First-principles data

At the MACE-MPA-0 (machine-learned potential) level, a neutral Ca-on-Hg antisite defect (Ca(Hg)) in orthorhombic CaHg (Cmmm, orthorhombic) (biaxially strained by +1% in the (110) plane, supercell of 32 atoms, mercury-rich) shows a formation enthalpy of 2.48 eV.
According to MACE-MPA-0 (machine-learned potential), a neutral S-on-Pd antisite in Pd3P2S8 (P-3m1) (26-atom cell, from the pure elements) (remark: doubtful: it includes the strain energy of another functional's geometry) has a formation enthalpy of 2.05 eV.
At the vdW-DF2 level, a neutral W-on-Hf antisite defect (W(Hf)) in orthorhombic HfO₅W (Pmma, orthorhombic) (28-atom simulation cell, with respect to the elemental phases) (remark: doubtful: it includes the strain energy of another functional's geometry) shows a formation enthalpy of 3.84 eV.
According to PET-OMat-S (machine-learned potential), a neutral N interstitial in beta-Si3N4 (P63/m) (28-atom cell, Si-rich) has a formation enthalpy of 6.95 eV.
At the PBEsol+D3 level, a neutral P vacancy (site 2 of 3) in Li3AgBe4P4 (I4mm) (24-atom cell, from the pure elements) (remark: doubtful: it includes the strain energy of another functional's geometry) shows a formation enthalpy of 3.71 eV.
According to DFT-LDA, a neutral O-site vacancy (V(O)) (next to 1 Cu and 3 Zn) in trigonal CuO₂Zn (P3m1, trigonal) (36-atom simulation cell, with respect to the elemental phases) (remark: doubtful: it includes the strain energy of another functional's geometry) has a formation enthalpy of 3.35 eV.
According to DFT (PBE), a neutral Cd self-interstitial (Cdᵢ) in trigonal Cd₃S₂Se (P3m1, trigonal) (24-atom simulation cell, with respect to the elemental phases) has a formation enthalpy of 2.28 eV.
At the PET-MAD-S 1.6 (machine-learned potential) level, a neutral Sb-on-Ga antisite in CuPt-ordered InGaSb2 (R3m) (28-atom cell, from the pure elements) shows a formation enthalpy of 1.45 eV.
According to PBE+D3(BJ), a neutral Se-on-W antisite (site 2 of 2) in NbW2MoSe8 (Pmm2) (24-atom cell, from the pure elements) has a formation enthalpy of 4.67 eV.
According to PET-MAD-S 1.6 (machine-learned potential), a neutral Si-site vacancy (V(Si)) (next to 3 C) in trigonal CSi₃ (P3m1, trigonal) (supercell of 36 atoms, under silicon-rich conditions) has a formation enthalpy of -0.31 eV.
At the optB86b-vdW level, a neutral Hf-site vacancy (V(Hf)) (site 2 of 2) in orthorhombic Hf₃O₈Ti (C222, orthorhombic) (36-atom simulation cell, with respect to the elemental phases) (remark: doubtful: it includes the strain energy of another functional's geometry) shows a formation enthalpy of 17.77 eV.
According to DFT (PBEsol), neutral interstitial O (Oᵢ) in trigonal CdS₂SeZn₂ (P3m1, trigonal) (24-atom simulation cell, with respect to the elemental phases) has a formation enthalpy of -0.29 eV.
According to MACE-MPA-0 (machine-learned potential), a neutral Ir-site vacancy (V(Ir)) (site 1 of 2) in tetragonal Ir₃Pa (P4/mmm, tetragonal) (biaxially strained by +2.4% in the (001) plane, supercell of 32 atoms, iridium-rich) has a formation enthalpy of 2.04 eV.
At the DFT (PBEsol) level, a neutral W-site vacancy (V(W)) in tetragonal CuW (P4/mmm, tetragonal) (biaxially strained by -3% in the (001) plane, supercell of 32 atoms, tungsten-rich) shows a formation enthalpy of 1.11 eV.
According to PBE+D3, a neutral B-site vacancy (V(B)) in w-boron nitride (supercell of 36 atoms, under nitrogen-rich conditions) (remark: doubtful: it includes the strain energy of another functional's geometry) has a formation enthalpy of 5.19 eV.
According to DFT (PBE), a neutral O-site vacancy (V(O)) (next to 1 Ir, 1 Ti and 1 W) in orthorhombic Ir₂O₈TiW (Immm, orthorhombic) (24-atom simulation cell, with respect to the elemental phases) (remark: doubtful: it includes the strain energy of another functional's geometry) has a formation enthalpy of 3.61 eV.
At the PET-OMat-S+D3(BJ) (machine-learned potential) level, a neutral Ga-site vacancy (V(Ga)) in rhombohedral GaInO₃ (R3c, rhombohedral) (40-atom simulation cell, with respect to the elemental phases) shows a formation enthalpy of 8.87 eV.
According to r2SCAN+rVV10, a neutral Ga-site vacancy (V(Ga)) in rhombohedral Al₃GaO₆ (R-3, rhombohedral) (40-atom simulation cell, with respect to the elemental phases) (remark: doubtful: it includes the strain energy of another functional's geometry) has a formation enthalpy of 9.88 eV.
At the PET-OMat-S (machine-learned potential) level, a neutral N vacancy (next to 3 Sc and 3 Y) in Y2ScAlN4 (R-3m) (32-atom cell, from the pure elements) shows a formation enthalpy of 3.73 eV.
According to DFT (PBEsol), a neutral O-site vacancy (V(O)) (5-fold site) in monoclinic BMgNaO₃ (C2/c, monoclinic) (36-atom simulation cell, with respect to the elemental phases) has a formation enthalpy of 6.38 eV.
At the DFT (PBE) level, a neutral Te vacancy (site 3 of 4) in hexagonal GeSb4Te7 (P-3m1) (36-atom cell, from the pure elements) shows a formation enthalpy of 1.37 eV.
At the MACE-MPA-0 (machine-learned potential) level, a neutral As-on-Sb antisite in Ga4SbAs3 (P-43m) (32-atom cell, from the pure elements) shows a formation enthalpy of -0.49 eV.
According to BLYP, a neutral C self-interstitial (Cᵢ) in monoclinic C₄GeSi₄Sn (Cm, monoclinic) (30-atom simulation cell, with respect to the elemental phases) (remark: doubtful: it includes the strain energy of another functional's geometry) has a formation enthalpy of 3.34 eV.
According to DFT-LDA, a neutral Si-on-Ti antisite defect (Si(Ti)) in orthorhombic titanium monosilicide (TiSi) (Cmmm, orthorhombic) (supercell of 32 atoms, under titanium-rich conditions) (remark: doubtful: it includes the strain energy of another functional's geometry) has a formation enthalpy of 2.49 eV.
According to DFT (PBE), a neutral Al-on-vanadium antisite defect (Al(V)) in tetragonal Al₆VZr (P4/mmm, tetragonal) (32-atom simulation cell, with respect to the elemental phases) (remark: doubtful: it includes the strain energy of another functional's geometry) has a formation enthalpy of 0.88 eV.
At the DFT (PBE) level, a neutral As-site vacancy (V(As)) in cubic aluminium arsenide (supercell of 32 atoms, under arsenic-rich conditions) shows a formation enthalpy of 4.20 eV.
At the DFT (PBE) level, a neutral Sc-site vacancy (V(Sc)) in trigonal InN₃Sc₂ (P-3m1, trigonal) (+3% biaxial strain in the (0001) plane (cubic {111}), 24-atom supercell, referenced to the pure elements) (remark: doubtful: it includes the strain energy of another functional's geometry) shows a formation enthalpy of 8.76 eV.
At the PET-MAD-S 1.6 (machine-learned potential) level, a neutral Mg-on-Pt antisite defect (Mg(Pt)) in rhombohedral LiMg₂Pt (R-3m, rhombohedral) (32-atom supercell at +2% equibiaxial strain parallel to (111), pure elements as reservoirs) shows a formation enthalpy of 2.94 eV.
At the DFT (PBEsol) level, a neutral Al-on-Ni antisite defect (Al(Ni)) in tetragonal Al₅CuNi₄ (P4/m, tetragonal) (30-atom simulation cell, with respect to the elemental phases) shows a formation enthalpy of 1.89 eV.
At the SevenNet-0 (machine-learned potential) level, a neutral Rb-site vacancy (V(Rb)) in rhombohedral ClO₃Rb (R3m, rhombohedral) (35-atom simulation cell, with respect to the elemental phases) shows a formation enthalpy of 3.82 eV.
According to DFT (PBEsol), a neutral F-site vacancy (V(F)) in cubic perovskite barium lithium fluoride (40-atom simulation cell, with respect to the elemental phases) has a formation enthalpy of 6.54 eV.
At the DFT-LDA level, a neutral Sn vacancy in Pb2SnSe3 (P-3m1) (24-atom cell, from the pure elements) (remark: doubtful: it includes the strain energy of another functional's geometry) shows a formation enthalpy of 1.95 eV.